First-principles data

According to DFT-LDA, rhombohedral Al₂Fe₅ in R-3m, rhombohedral has a magnetization M of 1.34 μB/atom. At the rVV10 level, monoclinic C₁₈H₁₀Cl₂O₂Se₂ in P2₁/c, monoclinic shows a lowest q = 0 optical phonon frequency ν_opt (minus sign if imaginary) of 24.70 cm^-1.